Simulation summary

Formula, Space group, Method, Calculated E_gap [eV]
Na3LaI3Br3, "Cm, #8", r²SCAN+rVV10, 3.53